AgCuRhO₄ (space group Imma, orthorhombic) by r2SCAN+U → O 2p electron count per atom (filled states) 4.9, barycentre of the filled part of the O 2p band referenced to the Fermi energy -3.93 eV
Zn₃In₂O₆ (space group R3m, rhombohedral) by r2SCAN meta-GGA → O 2p electron count per atom (filled states) 5.1, band center ε_2p − E_VBM of occupied O states -2.62 eV
As₂Te (space group P3̄m1, trigonal) by r2SCAN+rVV10 → Te 5p electron count per atom (filled states) 4.0, barycentre of the filled part of the Te 5p band referenced to the Fermi energy -3.49 eV
La₇CoCl₁₂ (space group R3̄, rhombohedral) by r2SCAN+rVV10 → Cl 3p electron count per atom (filled states) 5.4, band center ε_3p − E_VBM of occupied Cl states -5.93 eV
V₂Cr₃Si₃ (space group Ibam, orthorhombic) by r2SCAN meta-GGA → V 3d electron count per atom (filled states) 4.1, barycentre of the filled part of the V 3d band referenced to the Fermi energy -1.94 eV, Cr 3d electron count per atom (filled states) 5.2, barycentre of the filled part of the Cr 3d band referenced to the Fermi energy -2.38 eV, Si 3p electron count per atom (filled states) 3.0, barycentre of the filled part of the Si 3p band referenced to the Fermi energy -4.05 eV
Ca₂PtGeSi₂ (space group Fmmm, orthorhombic) by r2SCAN meta-GGA → Si 3p electron count per atom (filled states) 3.3, barycentre of the filled part of the Si 3p band referenced to the Fermi energy -3.07 eV
TlSrIn₂Br₅ (space group Cmc2₁, orthorhombic) by r2SCAN+rVV10 → Tl 6s electron count per atom (filled states) 1.9, band center ε_6s − E_VBM of occupied Tl states -4.34 eV, Tl 6p electron count per atom (filled states) 0.8, In 5s electron count per atom (filled states) 1.9, band center ε_5s − E_VBM of occupied In states -2.63 eV, In 5p electron count per atom (filled states) 0.8
La₆Mg₂₃C (space group Fm3̄m, cubic) by r2SCAN meta-GGA → La 5d electron count per atom (filled states) 2.7, barycentre of the filled part of the La 5d band referenced to the Fermi energy -1.24 eV, La 4f electron count per atom (filled states) 0.1, barycentre of the filled part of the La 4f band referenced to the Fermi energy -1.08 eV, C 2p electron count per atom (filled states) 3.1, barycentre of the filled part of the C 2p band referenced to the Fermi energy -1.72 eV
UHCl2 (space group P63/mmc) by r2SCAN+rVV10 → U 6d electron count per atom (filled states) 1.7, band center ε_6d − E_VBM of occupied U states -5.23 eV, U 5f electron count per atom (filled states) 3.2, band center ε_5f − E_VBM of occupied U states -0.21 eV, H 1s electron count per atom (filled states) 1.0, band center ε_1s − E_VBM of occupied H states -4.38 eV
SrCu₄As₃ (space group P4/mmm, tetragonal) by r2SCAN meta-GGA → Cu 3d electron count per atom (filled states) 9.7, barycentre of the filled part of the Cu 3d band referenced to the Fermi energy -3.18 eV, As 4s electron count per atom (filled states) 1.7, barycentre of the filled part of the As 4s band referenced to the Fermi energy -11.78 eV, As 4p electron count per atom (filled states) 4.2, barycentre of the filled part of the As 4p band referenced to the Fermi energy -3.97 eV
Zn6InGa12 (space group R-3m) by r2SCAN meta-GGA → Zn 3d electron count per atom (filled states) 9.9, barycentre of the filled part of the Zn 3d band referenced to the Fermi energy -7.84 eV, In 5s electron count per atom (filled states) 1.1, barycentre of the filled part of the In 5s band referenced to the Fermi energy -5.12 eV, In 5p electron count per atom (filled states) 1.6, barycentre of the filled part of the In 5p band referenced to the Fermi energy -3.96 eV
C₆H₅ClN₄ (space group P2₁/c, monoclinic) by r2SCAN+rVV10 → C 2p electron count per atom (filled states) 2.6, band center ε_2p − E_VBM of occupied C states -4.73 eV, H 1s electron count per atom (filled states) 0.7, band center ε_1s − E_VBM of occupied H states -4.90 eV, N 2p electron count per atom (filled states) 3.5, band center ε_2p − E_VBM of occupied N states -3.90 eV